[r²SCAN with its own U and V] K2ReH9 (space group P-62m), single point on the r2SCAN geometry (remark: with U alone): computed band gap = 5.6 eV